Calculated properties

[r2SCAN meta-GGA] Mg impurity in the Σ5 (001) twist GB of fcc Rh, Rh substitutional site, 1.1 Å off the boundary plane, 1 solute/0.72 nm² (remark: this method missed its lab check): impurity segregation energy with respect to the substitutional position in bulk Rh (negative = attractive) = -0.14 eV